Relaxed structures from a DFT study of interstitial F at the Frank partial of vacancy type in Si (Fd-3m)

They can include metastable forms and reference structures, such as a clean host or a free molecule. Learned potentials proposed many of the starting structures, and made any amorphous part.

The defect in the dipole's cell (FSi616, charge -1), relaxed in r2SCAN:
617
Lattice="21.269 -20.057 -2.2998 19.0102 20.057 1.6686 0 0 15.3992" pbc="T T T"
Si 31.858 -7.047 -0.561
Si 34.039 -6.05 -0.585
Si 34.048 -3.659 -0.609
Si 29.575 -3.095 -0.617
Si 36.282 -2.788 -0.623
Si 22.997 -13.381 -0.361
Si 23.028 -11.029 -0.366
Si 29.714 -10.59 -0.449
Si 25.255 -10.155 -0.396
Si 25.289 -7.796 -0.397
Si 20.735 -7.296 -0.358
Si 27.476 -6.786 -0.437
Si 20.728 -4.989 -0.353
Si 27.515 -4.411 -0.42
Si 22.928 -4.212 -0.364
Si 18.591 -1.136 -0.367
Si 18.44 -17.277 -0.336
Si 20.713 -16.523 -0.345
Si 20.741 -14.172 -0.34
Si 16.184 -13.323 -0.3
Si 16.198 -10.961 -0.293
Si 18.48 -10.341 -0.328
Si 18.496 -8.022 -0.336
Si 14.017 -6.882 -0.292
Si 14.033 -4.548 -0.329
Si 16.339 -4.17 -0.345
Si 22.76 -1.931 -0.295
Si 11.758 -9.715 -0.191
Si 11.727 -7.328 -0.161
Si 24.871 -1.112 -0.227
Si 7.357 -6.052 -0.083
Si 24.853 1.154 -0.13
Si 7.392 -3.634 -0.043
Si 9.661 -2.886 -0.047
Si 2.823 -0.38 0.043
Si 27.135 1.373 0.009
Si 7.313 0.441 0.13
Si 9.548 -0.347 0.241
Si 30.731 0.369 1.032
Si 32.967 -0.417 1.193
Si 30.725 -3.875 1.302
Si 32.909 -2.858 1.305
Si 13.175 -1.367 1.276
Si 39.71 -0.378 1.306
Si 37.466 0.395 1.282
Si 30.719 -6.307 1.364
Si 15.452 -1.138 1.432
Si 30.614 2.912 1.379
Si 32.886 3.654 1.371
Si 32.919 6.073 1.412
Si 26.37 -13.251 1.536
Si 26.398 -10.874 1.523
Si 28.577 -9.871 1.482
Si 28.614 -7.482 1.474
Si 24.122 -7.133 1.536
Si 26.309 -3.855 1.523
Si 15.429 1.128 1.529
Si 28.547 7.369 1.504
Si 28.517 9.75 1.528
Si 21.864 -17.285 1.577
Si 24.121 -16.486 1.569
Si 17.317 -14.126 1.617
Si 24.142 -14.123 1.561
Si 19.594 -13.423 1.59
Si 19.622 -11.084 1.591
Si 21.876 -10.313 1.564
Si 15.107 -10.098 1.641
Si 21.896 -7.98 1.562
Si 15.105 -7.753 1.627
Si 17.394 -7.243 1.592
Si 17.415 -4.945 1.581
Si 24.121 -4.805 1.552
Si 19.633 -4.226 1.574
Si 12.964 -3.655 1.594
Si 19.606 -1.92 1.565
Si 21.749 -1.149 1.624
Si 17.536 1.949 1.604
Si 26.261 6.901 1.617
Si 24.08 10.978 1.617
Si 24.094 13.341 1.625
Si 12.833 -10.65 1.715
Si 26.07 -1.567 1.708
Si 21.702 1.151 1.676
Si 17.355 4.228 1.678
Si 23.939 4.186 1.665
Si 12.773 4.424 1.738
Si 26.242 4.565 1.653
Si 19.555 5.005 1.669
Si 19.546 7.312 1.676
Si 14.991 7.809 1.713
Si 21.784 8.039 1.656
Si 15.022 10.168 1.714
Si 21.799 10.358 1.65
Si 17.251 11.043 1.685
Si 17.28 13.395 1.682
Si 19.536 14.188 1.662
Si 19.565 16.538 1.668
Si 21.838 17.293 1.661
Si 8.411 -6.994 1.827
Si 10.656 -6.37 1.789
Si 10.66 -3.951 1.836
Si 23.846 1.914 1.774
Si 12.801 6.802 1.752
Si 10.565 10.605 1.766
Si 3.978 -3.551 1.911
Si 6.248 -2.801 1.9
Si 3.996 2.803 1.944
Si 10.692 3.149 1.931
Si 6.231 3.664 1.935
Si 6.241 6.059 1.909
Si 8.419 7.061 1.876
Si 6.197 -0.387 2.029
Si 27.688 0.136 2.002
Si 3.961 0.409 1.98
Si 10.566 0.682 2.222
Si 29.728 -0.659 2.916
Si 12.604 -0.118 3.144
Si 34.083 0.404 3.145
Si 34.044 -3.646 3.233
Si 29.593 -3.127 3.226
Si 36.281 -2.786 3.226
Si 36.32 -0.391 3.193
Si 31.859 -7.047 3.286
Si 34.037 -6.043 3.259
Si 34.027 2.819 3.279
Si 36.299 3.566 3.265
Si 29.621 3.971 3.346
Si 29.714 -10.59 3.4
Si 27.48 -6.785 3.411
Si 27.51 -4.406 3.424
Si 16.449 -1.901 3.377
Si 14.221 1.584 3.449
Si 29.62 6.393 3.395
Si 31.865 7.018 3.354
Si 18.438 -17.277 3.515
Si 20.712 -16.523 3.505
Si 20.741 -14.172 3.511
Si 22.997 -13.381 3.489
Si 23.028 -11.028 3.484
Si 18.478 -10.343 3.522
Si 25.256 -10.153 3.454
Si 18.494 -8.024 3.513
Si 25.29 -7.793 3.453
Si 20.733 -7.297 3.492
Si 20.725 -4.991 3.497
Si 14.033 -4.549 3.521
Si 16.338 -4.17 3.505
Si 22.924 -4.214 3.486
Si 18.591 -1.136 3.48
Si 18.543 1.164 3.531
Si 25.174 7.77 3.547
Si 25.17 10.115 3.535
Si 27.441 10.677 3.468
Si 16.181 -13.326 3.551
Si 16.196 -10.963 3.558
Si 14.016 -6.883 3.557
Si 22.749 -1.934 3.555
Si 24.857 -1.113 3.626
Si 20.685 1.935 3.592
Si 27.316 3.671 3.577
Si 13.972 3.869 3.638
Si 20.646 4.241 3.591
Si 16.161 4.82 3.614
Si 22.862 4.96 3.587
Si 16.158 7.148 3.63
Si 22.885 7.259 3.578
Si 18.384 7.995 3.606
Si 18.402 10.328 3.606
Si 13.883 10.886 3.646
Si 20.656 11.099 3.58
Si 13.909 13.262 3.635
Si 20.682 13.438 3.582
Si 16.136 14.138 3.61
Si 22.959 14.141 3.558
Si 16.156 16.502 3.602
Si 18.415 17.301 3.596
Si 11.757 -9.719 3.658
Si 11.727 -7.33 3.688
Si 24.833 1.152 3.724
Si 11.666 7.497 3.689
Si 11.702 9.886 3.683
Si 7.357 -6.051 3.768
Si 7.392 -3.634 3.808
Si 9.661 -2.886 3.803
Si 9.547 3.896 3.85
Si 9.559 6.327 3.799
Si 2.824 -0.38 3.894
Si 0.578 0.394 3.87
Si 27.111 1.378 3.872
Si 7.367 2.878 3.863
Si 7.315 0.441 3.979
Si 9.549 -0.347 4.09
Si 30.729 0.36 4.911
Si 32.967 -0.423 5.044
Si 13.177 -1.368 5.126
Si 37.457 0.394 5.131
Si 30.721 -6.314 5.212
Si 30.732 -3.883 5.159
Si 32.913 -2.862 5.157
Si 39.706 -0.378 5.154
Si 30.612 2.904 5.228
Si 32.884 3.648 5.224
Si 28.577 -9.872 5.331
Si 28.614 -7.482 5.324
Si 15.455 -1.138 5.282
Si 32.917 6.069 5.263
Si 28.55 7.354 5.342
Si 21.863 -17.285 5.427
Si 24.12 -16.486 5.419
Si 24.142 -14.123 5.41
Si 19.593 -13.424 5.441
Si 26.37 -13.251 5.385
Si 19.621 -11.085 5.441
Si 26.398 -10.874 5.373
Si 21.875 -10.314 5.413
Si 21.895 -7.981 5.412
Si 17.393 -7.244 5.441
Si 24.121 -7.134 5.385
Si 17.414 -4.946 5.431
Si 24.12 -4.806 5.4
Si 19.631 -4.227 5.424
Si 26.309 -3.855 5.374
Si 12.964 -3.656 5.444
Si 19.6 -1.921 5.415
Si 15.43 1.128 5.379
Si 28.518 9.741 5.371
Si 17.315 -14.128 5.469
Si 15.106 -10.099 5.491
Si 15.104 -7.754 5.477
Si 21.741 -1.149 5.475
Si 21.694 1.151 5.528
Si 17.538 1.949 5.453
Si 17.355 4.227 5.529
Si 23.941 4.186 5.511
Si 26.246 4.563 5.499
Si 19.555 5.005 5.52
Si 26.262 6.899 5.465
Si 19.546 7.311 5.526
Si 21.785 8.038 5.506
Si 21.799 10.357 5.5
Si 17.251 11.043 5.535
Si 24.08 10.978 5.467
Si 24.094 13.341 5.475
Si 17.281 13.396 5.531
Si 19.536 14.187 5.512
Si 19.565 16.538 5.518
Si 21.838 17.293 5.511
Si 12.833 -10.653 5.565
Si 10.656 -6.371 5.638
Si 26.058 -1.569 5.559
Si 23.836 1.915 5.629
Si 12.773 4.423 5.588
Si 12.801 6.801 5.601
Si 14.992 7.807 5.564
Si 15.024 10.166 5.564
Si 10.565 10.605 5.614
Si 8.412 -6.998 5.675
Si 10.661 -3.952 5.686
Si 6.248 -2.801 5.75
Si 8.419 7.061 5.725
Si 3.978 -3.552 5.76
Si 3.964 0.409 5.829
Si 3.996 2.803 5.794
Si 10.692 3.148 5.781
Si 6.231 3.664 5.784
Si 6.241 6.059 5.758
Si 6.199 -0.387 5.879
Si 27.678 0.131 5.854
Si 10.566 0.682 6.072
Si 29.711 -0.678 6.773
Si 36.318 -0.392 7.045
Si 12.604 -0.118 6.993
Si 34.076 0.398 7.003
Si 31.861 -7.05 7.137
Si 34.038 -6.045 7.108
Si 34.045 -3.65 7.087
Si 29.587 -3.14 7.076
Si 36.281 -2.787 7.078
Si 34.025 2.815 7.134
Si 36.296 3.564 7.116
Si 29.714 -10.591 7.249
Si 16.45 -1.901 7.229
Si 29.617 3.978 7.195
Si 29.617 6.394 7.24
Si 31.864 7.014 7.206
Si 22.996 -13.381 7.338
Si 23.028 -11.029 7.333
Si 25.256 -10.154 7.303
Si 25.289 -7.795 7.302
Si 20.732 -7.298 7.341
Si 27.478 -6.788 7.262
Si 20.725 -4.991 7.346
Si 27.506 -4.411 7.275
Si 22.924 -4.214 7.335
Si 18.592 -1.136 7.333
Si 14.221 1.584 7.299
Si 27.444 10.671 7.313
Si 18.436 -17.277 7.369
Si 20.709 -16.523 7.355
Si 20.741 -14.173 7.36
Si 16.178 -13.328 7.402
Si 16.196 -10.965 7.408
Si 18.477 -10.343 7.371
Si 18.494 -8.024 7.363
Si 14.016 -6.883 7.407
Si 14.033 -4.549 7.371
Si 16.338 -4.17 7.355
Si 22.742 -1.935 7.404
Si 18.541 1.164 7.383
Si 20.683 1.935 7.445
Si 27.315 3.671 7.424
Si 20.649 4.241 7.441
Si 22.867 4.959 7.437
Si 22.886 7.258 7.428
Si 25.175 7.769 7.396
Si 25.171 10.114 7.383
Si 20.656 11.098 7.43
Si 20.682 13.437 7.432
Si 22.959 14.141 7.408
Si 18.414 17.301 7.445
Si 11.758 -9.719 7.508
Si 11.727 -7.33 7.537
Si 24.847 -1.113 7.476
Si 13.972 3.869 7.488
Si 16.161 4.82 7.464
Si 16.158 7.147 7.48
Si 11.666 7.497 7.538
Si 18.385 7.995 7.456
Si 11.702 9.886 7.532
Si 18.403 10.327 7.455
Si 13.882 10.889 7.493
Si 13.908 13.266 7.481
Si 16.135 14.139 7.459
Si 16.155 16.503 7.452
Si 7.358 -6.054 7.617
Si 24.831 1.152 7.573
Si 9.56 6.327 7.649
Si 7.392 -3.635 7.657
Si 9.661 -2.886 7.652
Si 2.826 -0.38 7.74
Si 0.581 0.394 7.715
Si 27.11 1.377 7.723
Si 7.367 2.878 7.712
Si 9.548 3.896 7.7
Si 7.314 0.441 7.83
Si 9.549 -0.347 7.941
Si 30.702 0.339 8.753
Si 32.958 -0.427 8.903
Si 30.73 -3.889 9.012
Si 32.911 -2.863 9.008
Si 13.176 -1.368 8.976
Si 39.713 -0.377 8.998
Si 37.469 0.394 8.976
Si 30.722 -6.317 9.062
Si 15.454 -1.138 9.133
Si 30.598 2.896 9.072
Si 32.875 3.637 9.078
Si 32.914 6.06 9.114
Si 26.37 -13.251 9.235
Si 26.397 -10.875 9.223
Si 28.577 -9.874 9.181
Si 28.614 -7.485 9.174
Si 24.122 -7.133 9.235
Si 24.12 -4.806 9.25
Si 26.307 -3.854 9.225
Si 15.429 1.128 9.229
Si 28.551 7.355 9.191
Si 28.519 9.741 9.22
Si 21.862 -17.285 9.276
Si 24.12 -16.486 9.268
Si 17.318 -14.125 9.317
Si 24.142 -14.123 9.26
Si 19.594 -13.421 9.29
Si 19.623 -11.083 9.291
Si 21.876 -10.313 9.263
Si 15.106 -10.097 9.34
Si 21.896 -7.98 9.261
Si 15.105 -7.753 9.326
Si 17.394 -7.242 9.291
Si 17.416 -4.945 9.281
Si 19.633 -4.226 9.275
Si 12.964 -3.656 9.294
Si 19.605 -1.92 9.268
Si 21.747 -1.149 9.33
Si 17.537 1.949 9.305
Si 26.264 6.899 9.314
Si 21.8 10.357 9.35
Si 24.081 10.977 9.317
Si 24.094 13.34 9.325
Si 12.834 -10.652 9.414
Si 26.048 -1.568 9.406
Si 21.698 1.152 9.379
Si 17.357 4.227 9.379
Si 23.945 4.185 9.361
Si 12.773 4.424 9.438
Si 26.249 4.564 9.35
Si 19.557 5.005 9.37
Si 19.547 7.311 9.376
Si 14.991 7.809 9.412
Si 21.786 8.038 9.356
Si 15.022 10.168 9.413
Si 17.251 11.043 9.384
Si 17.28 13.395 9.38
Si 19.536 14.187 9.361
Si 19.565 16.538 9.367
Si 21.838 17.293 9.36
Si 8.412 -6.998 9.525
Si 10.656 -6.371 9.487
Si 10.66 -3.952 9.535
Si 23.84 1.914 9.482
Si 12.801 6.802 9.451
Si 10.566 10.603 9.463
Si 3.978 -3.552 9.61
Si 6.248 -2.801 9.599
Si 3.996 2.803 9.643
Si 10.692 3.148 9.631
Si 6.231 3.664 9.634
Si 6.241 6.059 9.608
Si 8.419 7.061 9.575
Si 6.197 -0.387 9.729
Si 27.671 0.124 9.702
Si 3.961 0.409 9.679
Si 10.566 0.682 9.922
Si 29.682 -0.723 10.626
Si 12.603 -0.118 10.843
Si 34.046 -3.65 10.938
Si 29.573 -3.158 10.928
Si 36.285 -2.79 10.926
Si 36.337 -0.399 10.885
Si 34.11 0.388 10.855
Si 31.858 -7.045 10.991
Si 34.038 -6.044 10.959
Si 34.023 2.806 10.994
Si 36.288 3.568 10.968
Si 29.714 -10.59 11.1
Si 27.476 -6.795 11.111
Si 27.5 -4.423 11.126
Si 16.45 -1.901 11.078
F 31.521 1.459 11.113
Si 14.22 1.584 11.149
Si 29.621 3.987 11.062
Si 29.614 6.396 11.092
Si 31.863 7.016 11.055
Si 18.438 -17.277 11.212
Si 20.711 -16.524 11.205
Si 20.741 -14.173 11.209
Si 22.996 -13.382 11.188
Si 16.185 -13.317 11.25
Si 23.027 -11.03 11.183
Si 18.481 -10.338 11.221
Si 25.255 -10.156 11.153
Si 18.497 -8.02 11.213
Si 25.287 -7.798 11.152
Si 20.735 -7.295 11.191
Si 20.728 -4.988 11.196
Si 14.033 -4.548 11.22
Si 16.339 -4.17 11.205
Si 22.928 -4.212 11.187
Si 18.591 -1.136 11.183
Si 18.543 1.164 11.233
Si 25.177 7.768 11.246
Si 25.172 10.113 11.234
Si 27.444 10.671 11.163
Si 16.201 -10.957 11.257
Si 14.016 -6.882 11.257
Si 22.754 -1.932 11.26
Si 24.861 -1.112 11.338
Si 20.685 1.935 11.295
Si 27.32 3.677 11.277
Si 13.972 3.87 11.338
Si 20.651 4.241 11.291
Si 16.161 4.821 11.313
Si 22.868 4.959 11.287
Si 16.158 7.148 11.33
Si 22.887 7.258 11.278
Si 18.385 7.995 11.305
Si 18.402 10.328 11.305
Si 13.882 10.889 11.343
Si 20.656 11.098 11.28
Si 13.908 13.265 11.332
Si 20.682 13.438 11.282
Si 16.136 14.137 11.308
Si 22.959 14.141 11.258
Si 16.157 16.5 11.302
Si 18.415 17.302 11.294
Si 11.758 -9.717 11.357
Si 11.727 -7.329 11.387
Si 24.844 1.155 11.425
Si 11.665 7.498 11.389
Si 11.701 9.888 11.384
Si 7.358 -6.053 11.466
Si 7.392 -3.635 11.507
Si 9.661 -2.886 11.502
Si 9.547 3.896 11.55
Si 9.559 6.328 11.499
Si 2.822 -0.38 11.592
Si 0.576 0.394 11.567
Si 27.124 1.382 11.575
Si 7.366 2.878 11.562
Si 7.313 0.441 11.679
Si 9.548 -0.347 11.79
Si 30.855 0.481 12.426
Si 13.175 -1.367 12.826
Si 33.002 -0.466 12.763
Si 37.462 0.394 12.829
Si 30.716 -6.308 12.917
Si 30.717 -3.877 12.875
Si 32.912 -2.881 12.868
Si 39.707 -0.377 12.854
Si 32.865 3.668 12.936
Si 28.576 -9.873 13.032
Si 28.613 -7.483 13.026
Si 15.453 -1.138 12.982
Si 30.572 2.968 13.005
Si 32.924 6.078 12.966
Si 28.55 7.359 13.043
Si 21.863 -17.285 13.126
Si 24.121 -16.486 13.118
Si 24.142 -14.123 13.11
Si 19.595 -13.422 13.14
Si 26.37 -13.251 13.085
Si 19.623 -11.083 13.141
Si 26.397 -10.875 13.073
Si 21.877 -10.313 13.113
Si 21.897 -7.98 13.111
Si 17.395 -7.241 13.141
Si 24.123 -7.132 13.086
Si 17.417 -4.943 13.13
Si 24.125 -4.804 13.101
Si 19.634 -4.225 13.124
Si 26.313 -3.854 13.08
Si 12.964 -3.656 13.144
Si 19.604 -1.919 13.117
Si 15.429 1.128 13.079
Si 28.518 9.743 13.072
Si 17.318 -14.125 13.165
Si 15.109 -10.093 13.19
Si 15.106 -7.75 13.176
Si 21.746 -1.148 13.179
Si 21.701 1.152 13.229
Si 17.537 1.949 13.154
Si 17.356 4.228 13.228
Si 23.945 4.186 13.213
Si 26.249 4.564 13.201
Si 19.556 5.005 13.219
Si 26.263 6.9 13.167
Si 19.547 7.312 13.225
Si 21.786 8.038 13.205
Si 21.8 10.357 13.199
Si 17.251 11.044 13.234
Si 24.081 10.978 13.166
Si 24.094 13.34 13.174
Si 17.28 13.396 13.231
Si 19.536 14.188 13.211
Si 19.564 16.539 13.217
Si 21.838 17.293 13.21
Si 12.836 -10.644 13.266
Si 10.656 -6.371 13.337
Si 26.092 -1.562 13.258
Si 23.844 1.915 13.33
Si 12.773 4.424 13.287
Si 12.801 6.802 13.301
Si 14.991 7.809 13.262
Si 15.022 10.169 13.263
Si 10.564 10.607 13.315
Si 8.412 -6.997 13.375
Si 10.66 -3.952 13.385
Si 6.248 -2.801 13.449
Si 8.418 7.062 13.425
Si 3.978 -3.552 13.46
Si 27.732 0.129 13.54
Si 3.961 0.409 13.529
Si 3.995 2.803 13.493
Si 10.691 3.149 13.481
Si 6.23 3.664 13.484
Si 6.241 6.059 13.458
Si 6.197 -0.387 13.578
Si 10.565 0.682 13.772
Si 29.812 -0.648 14.384
Si 36.328 -0.392 14.747
Si 12.603 -0.118 14.693
Si 34.095 0.4 14.699
Si 34.027 2.82 14.826
Si 36.298 3.566 14.814
Si 16.449 -1.9 14.928
Si 29.605 4.03 14.932
Si 31.867 7.028 14.905
Si 14.22 1.584 14.999
Si 29.614 6.427 14.96
Si 27.443 10.672 15.015
Si 18.542 1.164 15.082
Si 20.685 1.935 15.144
Si 27.312 3.676 15.135
Si 20.649 4.241 15.141
Si 22.866 4.96 15.136
Si 22.886 7.259 15.128
Si 25.175 7.77 15.096
Si 25.171 10.115 15.084
Si 20.656 11.099 15.129
Si 20.682 13.438 15.131
Si 22.959 14.141 15.107
Si 18.415 17.302 15.145
Si 13.972 3.87 15.187
Si 16.161 4.821 15.163
Si 16.158 7.148 15.179
Si 11.665 7.498 15.239
Si 18.384 7.996 15.155
Si 11.701 9.888 15.233
Si 18.402 10.328 15.155
Si 13.882 10.889 15.194
Si 13.907 13.266 15.182
Si 16.136 14.137 15.159
Si 16.157 16.5 15.152
Si 9.559 6.328 15.349
Si 0.577 0.394 15.418
Si 7.366 2.878 15.412
Si 9.547 3.897 15.399
